Computed values

rutile TiO₂ with 2 Ti replaced by Al and 1 oxygen vacancy in a supercell of 16 formula units, lowest-energy config. found, fully strained (101) epi film on SnO₂, SG P1 | HSE06 on r2SCAN+rVV10 geometries (remark: not checked against measurements; the rutile cell can't hold a distortion that may lower it; for one orientation of the dopants) | theoretical band-gap energy: 3.71 eV
wz-AlN:Mg,Ti with 8.33% Mg and 8.33% Ti as percentages of all cation sites, (0001) film, -1% biaxial strain, one Al₄₀Mg₄Ti₄N₄₈ SQS | DFT (PBEsol) (remark: the same calculation in HSE06 missed its lab check) | theoretical band-gap energy (counting any defect levels): 2.03 eV
Mo-doped monoclinic HfO₂ (P21/c) with 6.25% of cation sites doped and charge-compensating cation vacancies on 3.12% of cation sites, unstressed, disorder represented by a single Hf₂₉Mo₂O₆₄ quasirandom cell | HSE06 hybrid DFT (remark: not checked against measurements) | theoretical band-gap energy (counting any defect levels): 3.24 eV
ZrO₂:Y (Pca2₁, 6.25% cation-site substitution, 1.56% of O sites vacant for charge balance), (111) epitaxial film, biaxial strain of +1%, alloy modelled by one Zr₃₀Y₂O₆₃ SQS, spatially uniform switching where the spacer layers turn polar and the polar layers turn into spacers | HSE06 on r2SCAN+rVV10 geometries | theoretical band-gap energy (at the transition state): 5.12 eV
polar orthorhombic (Pca21) HfO2 with Si on 6.25% of the cation sites, clamped to the polar phase's (001) plane at +1% biaxial strain, in its own lowest orientation, one quasi-random Hf30Si2O64 cell | r2SCAN+rVV10 (remark: not checked against measurements) | theoretical band-gap energy (counting any defect levels): 4.94 eV
rutile TiO₂/SiO₂ (001) superlattice, 1 and 1 cation planes in turn, stress-free, space group Cmmm | G0W0@PBEsol on r2SCAN+rVV10 geometries (remark: not checked against measurements) | theoretical band-gap energy: 3.18 eV
a bilayer of α-In2Se3-type In2S3 (fourfold side down) on α-In2Se3-type In2S3 (fourfold side up) in AcBbA CbBaC stacking, sites lettered from the bottom, anions in capitals | HSE06 on r2SCAN+rVV10 geometries (remark: not checked against measurements; a layer's own planes slip at some shifts, so it may keep its form only by symmetry) | theoretical band-gap energy: 1.84 eV
anatase TiO2 with 1 Sc for Ti and 1 V for Ti in 8 formula units, lowest arrangement found, stress-free, space group P-42m | DD-PBE0 on r2SCAN+rVV10 geometries (remark: not checked against measurements) | theoretical band-gap energy: 3.12 eV
wurtzite Al0.75Sc0.25N with Ca on 2.08% of the cation sites and Hf on 2.08% of the cation sites, stress-free, one quasi-random Al34Sc12HfCaN48 cell, uniform polarization reversal through the layered hexagonal structure | HSE06 on r2SCAN+rVV10 geometries | theoretical band-gap energy (at the transition state): 3.15 eV
wz-GaN:Zn,Mo with 12.5% Zn and 4.17% Mo as percentages of all cation sites, unstressed, disorder represented by a single Ga₄₀Zn₆Mo₂N₄₈ quasirandom cell | HSE06 on r2SCAN+rVV10 geometries (remark: this method missed its lab check) | theoretical band-gap energy (counting any defect levels): 1.47 eV
hexagonal Al₀.₆₇Sc₀.₃₃N (layered, basal planes fixed flat) with 12.5% Mg cation-site occupancy and a compensating N-site vacancy fraction of 4.17%, unstressed, disorder represented by a single Al₂₆Sc₁₆Mg₆N₄₆ quasirandom cell | r2SCAN meta-GGA (remark: the same calculation in HSE06 missed its lab check) | theoretical band-gap energy (counting any defect levels): 0.85 eV
wz-GaN:Zn,Hf with 8.33% Zn and 8.33% Hf as percentages of all cation sites, σ = 0, Ga₄₀Zn₄Hf₄N₄₈ SQS (one configuration), homogeneous P reversal, wurtzite → h-BN-like → inverted wurtzite | HSE06 on r2SCAN+rVV10 geometries | theoretical band-gap energy (at the transition state): 2.51 eV
polar orthorhombic (Pca21) ZrO₂ with Ti on 6.25% of the cation sites, Zr₃₀Ti₂O₆₄ SQS (one configuration), (001) film strained biaxially by -3%, collective polarization reversal, anions crossing the cation planes, Pbcm-mediated | HSE06 on r2SCAN+rVV10 geometries | theoretical band-gap energy (at the transition state): 4.79 eV
polar orthorhombic (Pca21) HfO₂ with 25% Zr on the cation sites, the dopants filling adjacent cation planes in turn, normal to the b axis, fully relaxed Hf₂₄Zr₈O₆₄ supercell | HSE06 hybrid DFT | theoretical band-gap energy (counting any defect levels): 5.83 eV
wz-GaN:Zn,Zr with 16.7% Zn and 16.7% Zr as percentages of all cation sites, σ = 0, Ga₃₂Zn₈Zr₈N₄₈ SQS (one configuration), homogeneous P reversal, wurtzite → h-BN-like → inverted wurtzite | HSE06 on r2SCAN+rVV10 geometries | theoretical band-gap energy (at the transition state): 2.30 eV
HfO₂:Gd (Pca2₁, 12.5% cation-site substitution, 3.12% of O sites vacant for charge balance), (001) film, 0% biaxial strain, one Hf₂₈Gd₄O₆₂ SQS | HSE06 on r2SCAN+rVV10 geometries (remark: not checked against measurements; 4f levels left out) | theoretical band-gap energy (counting any defect levels): 5.39 eV
wurtzite AlN in which Be replaces 6.25% of the cations and 2.08% of the N sites are left vacant for charge compensation, unstressed, disorder represented by a single Al₄₅Be₃N₄₇ quasirandom cell | r2SCAN+rVV10 (remark: the same calculation in HSE06 missed its lab check) | theoretical band-gap energy (counting any defect levels): 2.21 eV
planar-constrained hexagonal h-AlN with 8.33% of the cations replaced by In, pinned to the wurtzite polymorph's (0001) surface mesh, biaxial in-plane strain of -2%, cation disorder from a single Al₄₄In₄N₄₈ SQS | HSE06 on r2SCAN+rVV10 geometries (remark: this method missed its lab check) | theoretical band-gap energy (counting any defect levels): 4.36 eV
Ruddlesden-Popper Sr4Ti3O10 with 1 Zr for Ti in 2 formula units, stress-free, space group C2/m | HSE06 on r2SCAN+rVV10 geometries (remark: not checked against measurements) | theoretical band-gap energy: 3.46 eV
antipolar Pbca Hf₀.₅Zr₀.₅O₂ co-doped with 6.25% Gd and 3.12% Si on the cation sublattice and charge-compensated by 1.56% vacancies on the O sublattice, unstressed, disorder represented by a single Zr₁₅Hf₁₄Gd₂SiO₆₃ quasirandom cell | DFT (PBEsol) (remark: not checked against measurements; 4f levels left out) | theoretical band-gap energy (counting any defect levels): 3.86 eV
Hf₀.₅Zr₀.₅O₂:La (Pca2₁, 6.25% cation-site substitution, 1.56% of O sites vacant for charge balance), (001) film, +1% biaxial strain, one Hf₁₅Zr₁₅La₂O₆₃ SQS | HSE06 on r2SCAN+rVV10 geometries (remark: not checked against measurements) | theoretical band-gap energy (counting any defect levels): 4.97 eV
defective monoclinic Hf₀.₇₅Zr₀.₂₅O₂ (P21/c) containing non-charge-compensated O vacancies, 1.56% of O sites, unstressed, disorder represented by a single Hf₂₄Zr₈O₆₃ quasirandom cell | r2SCAN meta-GGA (remark: not checked against measurements) | theoretical band-gap energy (counting any defect levels): 1.77 eV
polar orthorhombic (Pca21) Hf0.5Zr0.5O2 with Mg on 3.12% of the cation sites and compensating vacancies on 1.56% of the O sites, clamped to the polar phase's (001) plane at -1% biaxial strain, in its own lowest orientation, one quasi-random Zr16Hf15MgO63 cell | HSE06 on r2SCAN+rVV10 geometries (remark: not checked against measurements) | theoretical band-gap energy (counting any defect levels): 5.28 eV
wurtzite GaN with Zn on 25% of the cation sites and Zr on 25% of the cation sites, stress-free, one quasi-random Ga24Zn12Zr12N48 cell, uniform polarization reversal through the layered hexagonal structure | HSE06 on r2SCAN+rVV10 geometries | theoretical band-gap energy (at the transition state): 2.17 eV
Sc:ZrO₂ in the antipolar Pbca phase, 6.25 cation% Sc, with compensating V_O on 1.56% of O sites, lattice-matched to the polar phase's (001) plane under -2% biaxial strain, own minimum-energy orientation, cation disorder from a single Zr₃₀Sc₂O₆₃ SQS | HSE06 on r2SCAN+rVV10 geometries (remark: not checked against measurements) | theoretical band-gap energy (counting any defect levels): 5.00 eV
ZrO₂:La (Pca2₁, 6.25% cation-site substitution, 1.56% of O sites vacant for charge balance), unstressed, disorder represented by a single Zr₃₀La₂O₆₃ quasirandom cell | HSE06 on r2SCAN+rVV10 geometries (remark: not checked against measurements) | theoretical band-gap energy (counting any defect levels): 4.91 eV
ZrO₂:Gd (Pca2₁, 6.25% cation-site substitution, 1.56% of O sites vacant for charge balance), (001) film, +3% biaxial strain, one Zr₃₀Gd₂O₆₃ SQS | r2SCAN meta-GGA (remark: not checked against measurements; 4f levels left out) | theoretical band-gap energy (counting any defect levels): 3.94 eV
Hf₀.₅Zr₀.₅O₂:Ga (Pca2₁, 6.25% cation-site substitution, 1.56% of O sites vacant for charge balance), (001) film, -1% biaxial strain, one Hf₁₅Zr₁₅Ga₂O₆₃ SQS | HSE06 on r2SCAN+rVV10 geometries (remark: not checked against measurements) | theoretical band-gap energy (counting any defect levels): 5.21 eV
(Sc, Nb)-codoped t-ZrO₂ (P42/nmc) with dopants on 12.5% and 12.5% of cation sites, respectively, unstressed, disorder represented by a single Zr₂₄Sc₄Nb₄O₆₄ quasirandom cell | r2SCAN meta-GGA (remark: not checked against measurements) | theoretical band-gap energy (counting any defect levels): 3.81 eV
antipolar orthorhombic (Pbca) HfO₂ co-doped with 6.25 cat.% Lu and 6.25 cat.% Nb, unstressed, disorder represented by a single Hf₂₈Lu₂Nb₂O₆₄ quasirandom cell | r2SCAN meta-GGA (remark: not checked against measurements) | theoretical band-gap energy (counting any defect levels): 3.56 eV
antipolar orthorhombic (Pbca) Hf0.5Zr0.5O2 with Al on 6.25% of the cation sites and compensating vacancies on 1.56% of the O sites, clamped to the polar phase's (111) plane at 0% biaxial strain, in its own lowest orientation, one quasi-random Hf15Zr15Al2O63 cell | DFT-LDA (remark: not checked against measurements) | theoretical band-gap energy (counting any defect levels): 3.66 eV
180° domain wall on the (11-20) plane in wurtzite GaP, {11-20} inversion domain boundary, biaxially strained by -3% in the plane normal to [0001] | HSE06 on r2SCAN+rVV10 geometries (remark: not checked against measurements; small changes of the gap are unreliable) | theoretical band-gap energy (of a single domain, on the supercell's k-mesh): 2.10 eV | theoretical band-gap energy (with the walls, on the supercell's k-mesh): 2.16 eV | valence band maximum relative to that of a single domain: -0.03 eV | conduction band minimum relative to that of a single domain: 0.03 eV